First-principles data

Ba2PtCuZn6 (R-3m); PET-OMat-S (machine-learned potential) (remark: without LO-TO splitting); highest-frequency Γ mode without LO–TO splitting 253 cm^-1